Computed values

Formula	Symmetry	Case	Functional	Remark	log₁₀ of the permeability Φ (atoms m⁻¹ s⁻¹) at 100 °C	log₁₀ of the permeability Φ (atoms m⁻¹ s⁻¹) at 400 °C	log₁₀ of the permeability Φ (atoms m⁻¹ s⁻¹) at 800 °C
NbB2	P6/mmm, #191	diffusion of interstitial oxygen, highest-D direction, (001) in-plane, exposed to H2O and H2 each at 1 bar, Henrian behavior and no compound precipitation assumed	r2SCAN+rVV10 + harmonic transition-state theory on rescaled r2SCAN geometries and vibrations	not checked against measurements; the real crystal is probably full of vacancies, unlike this ideal one	-45.7	-16.4	-2.8
IrAl	Pm-3m, #221	diffusion of interstitial iodine, p(HI) = p(H2) = 1 bar, assuming a dilute solution and no compound formation	r2SCAN+rVV10 + harmonic transition-state theory on rescaled r2SCAN geometries and vibrations	not checked against measurements; the real crystal is probably full of vacancies, unlike this ideal one; the small cell strains the interstitial, raising its energy; the small cell strains the saddle, raising its energy	-194.1	-100.1	-56.4
V2AlC	P6_3/mmc, #194	diffusion of interstitial oxygen, (001) in-plane, fastest direction overall, O2 gas at 1 bar, extrapolated from infinite dilution assuming no compound forms	r2SCAN+rVV10 + harmonic transition-state theory on rescaled r2SCAN geometries and vibrations	not checked against measurements; one saddle of the network is mostly a move of host atoms, with an assumed prefactor; beyond the dilute limit, so only a formal value	34.6	27.0	23.5
Ni2Al3	P-3m1, #164	diffusion of interstitial phosphorus, P replacing Al at rest, the Al atom expelled, fastest in-plane direction of (001), 1 bar PH3 + 1 bar H2, ideal dilute solution, no compound phase	RPBE + harmonic transition-state theory on rescaled r2SCAN geometries and vibrations	not checked against measurements; one saddle of the network is mostly a move of host atoms, with an assumed prefactor	0.6	10.7	15.5
ZrSi2	Cmcm, #63	diffusion of interstitial fluorine, fastest diffusion direction [100], 1 bar F2, dilute limit assumed, compound formation neglected	r2SCAN+rVV10 + harmonic transition-state theory on rescaled r2SCAN geometries and vibrations	not checked against measurements; beyond the dilute limit, so only a formal value	22.5	20.6	19.8
Ni2Si	Pnma	Ar migration by the interstitial mechanism, at rest Ar takes a site of Si and pushes that atom out, in the fastest direction, along [010], under 1 bar of Ar, as if the solution stayed dilute and no compound formed	r2SCAN+rVV10 + harmonic transition-state theory on rescaled r2SCAN geometries and vibrations	not checked against measurements; the whole cell distorts with the interstitial, so it may depend much on the cell's size; the small cell strains the interstitial, raising its energy; the small cell strains the saddle, raising its energy; one hop wasn't confirmed by a DFT saddle, so a barrier may be higher; a lower path may have been missed; reaching this path from the most stable site may cost more	-147.2	-74.9	-41.4
Ni3Al	Pm-3m, #221	diffusion of interstitial sulfur, exposed to S2 at 1 bar, extrapolated from infinite dilution, ignoring compound formation	r2SCAN+rVV10 + harmonic transition-state theory on rescaled r2SCAN geometries and vibrations	not checked against measurements; run without spin, though r2SCAN would give the crystal moments	-13.9	0.3	6.9
WSi2	I4/mmm, #139	diffusion of interstitial carbon, highest-D direction, (001) in-plane, exposed to CH4 and H2 each at 1 bar, Henrian behavior and no compound precipitation assumed	RPBE + harmonic transition-state theory on rescaled r2SCAN geometries and vibrations	not checked against measurements	-56.6	-19.1	-1.4
TaSi2	P6_222, #180	diffusion of interstitial chlorine, (001) in-plane, fastest direction overall, Cl2 gas at 1 bar, extrapolated from infinite dilution assuming no compound forms	RPBE + harmonic transition-state theory on rescaled r2SCAN geometries and vibrations	not checked against measurements; one saddle of the network is mostly a move of host atoms, with an assumed prefactor	-84.2	-38.8	-17.7
CoSi	P2_13, #198	diffusion of interstitial iodine, resting configuration: I substitutes for Si and expels it, in 1 bar HI + 1 bar H2, ideal dilute solution without compound formation	r2SCAN + harmonic transition-state theory	not checked against measurements; the small cell strains the interstitial, raising its energy; the small cell strains the saddle, raising its energy; one saddle of the network is mostly a move of host atoms, with an assumed prefactor	-188.3	-97.4	-55.2
RuSi	Pm-3m, #221	diffusion of interstitial argon, resting configuration: Ar substitutes for Si and expels it, in Ar gas at 1 bar, ideal dilute solution without compound formation	RPBE + harmonic transition-state theory on rescaled r2SCAN geometries and vibrations	not checked against measurements; the small cell strains the interstitial, raising its energy; the small cell strains the saddle, raising its energy	-181.5	-93.8	-53.2